DFT results

Calculations on tetragonal CuCdTeF (P4/nmm) with LAK yield a V/N of 19.2 A^3/atom.
With HSE06, we obtain for tetragonal IrFe₄ (I4/m) a calculated E_gap of 0.00 eV.
Calculations on VW (Fd-3m) (+1.5% biaxial strain in the (111) plane) with PBEsol yield a V/N of 14.5 A^3/atom.
Calculations on tetragonal AlZnBa₄ (P4/mmm) with PBEsol yield a Hill-averaged shear modulus GH of 10.93 GPa, a Hill Young's modulus EH of 26.53 GPa, a single-crystal elastic constant C11 of 35.18 GPa, a single-crystal elastic constant C12 of 10.72 GPa, a single-crystal elastic constant C13 of 8.58 GPa and a single-crystal elastic constant C33 of 19.28 GPa.
With HSE06, we obtain for monoclinic CsI₂ (C2/m) (+2.25% [010]/[100] shear strain) a min. optical phonon freq. at Γ (imag. as negative) of 11.17 cm^-1.
With PBEsol, we obtain for rhombohedral Zn₂Mg₃S₃Se₂ (R3m) ([11̄00] axis strained uniaxially by -0.75%) an average lateral strain of 0.249 %.
Calculations on trigonal Cd₄Mg₂S₃Se₃ (P3m1) (at 3 GPa) with PBEsol yield a min. optical phonon freq. at Γ (imag. as negative) of 20.80 cm^-1.
Calculations on tetragonal ZrYC₂ (P4/mmm) with HSE06 (remark: doubtful: it includes the strain energy of another functional's geometry) yield a formation enthalpy of -0.40 eV/atom.
With HSE06, we obtain for hexagonal GaNiPt (P6₃/mmc) (remark: doubtful: it includes the strain energy of another functional's geometry) a formation enthalpy of -0.58 eV/atom.
With r2SCAN, we obtain for aluminum arsenide ((110) in-plane biaxial strain of +1.5%, no out-of-plane cell relaxation) a mean nearest-neighbour distance of 2.477 Å, a shortest bond length from Al to its first coordination sphere of 2.477 Å and a maximum distance from Al to its first-shell neighbors of 2.489 Å.
Calculations on triclinic Sr₃Ra₃S₂O₄ (P1̄) with HSE06 yield a calculated E_gap of 3.28 eV.
Calculations on KLiBeTe2 (P3m1) with LDA+U yield a calculated E_gap of 1.70 eV.
Calculations on orthorhombic LiCsTe (Pnma) with PET-OMat-S (machine-learned potential) yield a formation enthalpy of -1.07 eV/atom.
Calculations on rhombohedral aluminium carbide (R3̄m) ((101̄0) in-plane biaxial strain of +2%, no out-of-plane cell relaxation) with HSE06 yield a calculated E_gap of 2.01 eV. As measured, unstrained Al4C3 (R-3m) has a band gap of 2.0 eV (approximate value).
Calculations on orthorhombic NiZnO₂ (Pmmm) with HSE06 (remark: doubtful) yield a directional harmonic mean hole mass ⟨1/mh*⟩⁻¹ of 0.837 m_e.
Calculations on Na2SrPbI6 (R3) with PBEsol yield a V/N of 40.6 A^3/atom.
Calculations on MgInAlTe4 (I-4) with SCAN (remark: doubtful: it includes the strain energy of another functional's geometry) yield a formation enthalpy of -0.61 eV/atom.
Calculations on CsSbF6 (Fm-3m) with r2SCAN yield a min. optical phonon freq. at Γ (imag. as negative) of -32.52 cm^-1.
With PBEsol, we obtain for tetragonal GaIn₂Zr (P4/mmm) a bulk modulus K of 91 GPa.
With LDA, we obtain for trigonal AlSiS₃ (P3̄1m) a V/N of 18.8 A^3/atom.
With PET-OMAD-S (machine-learned potential), we obtain for CsRbH4N2 (Pm) (remark: without LO-TO splitting) a highest-frequency Γ mode without LO–TO splitting of 3330 cm^-1.
With r2SCAN, we obtain for rhombohedral B₅N₂PAs₂ (R3m) a near-Fermi-level density of states (DOS, window half-width ≈ 0.2 eV) of 0.027 states/eV per atom.
Calculations on monoclinic AlGaB₂As₄ (Cm) with TASK yield a directional harmonic mean hole mass ⟨1/mh*⟩⁻¹ of 0.204 m_e.
With PBEsol, we obtain for half-Heusler lithium zinc nitride a Hill-averaged shear modulus GH of 93.59 GPa, a Hill Young's modulus EH of 225.7 GPa, a single-crystal elastic constant C11 of 293.3 GPa, a single-crystal elastic constant C12 of 44.96 GPa and a single-crystal elastic constant C44 of 77.37 GPa.
With AM05, we obtain for cubic caesium calcium bromide (+1% [001] uniaxial strain, lateral dimensions fixed) an elastic strain energy of 0.434 meV/atom and a σ_uniaxial (tensile > 0) of 0.402 GPa.
With HSE06, we obtain for HfAg (P21/m) a bulk modulus K of 110 GPa.
With r2SCAN, we obtain for BaThF6 (Fm-3m) a calculated E_gap of 7.34 eV.
Calculations on PtTe2 (Fd-3m) with PBEsol yield a min. optical phonon freq. at Γ (imag. as negative) of 49.13 cm^-1.
Calculations on tetragonal InPdCa₂N (P4/mmm) with LDA yield a near-Fermi-level density of states (DOS, window half-width ≈ 0.2 eV) of 0.625 states/eV per atom.
With r2SCAN, we obtain for Mg6La4LiAg (Fmm2) a min. optical phonon freq. at Γ (imag. as negative) of 35.64 cm^-1.
Calculations on tetragonal AgLaOSe (P4/nmm) with PBEsol yield a bulk modulus K of 78 GPa.
With GFN1-xTB (tight binding), we obtain for InGaN2 (Cm) a V/N of 14.9 A^3/atom.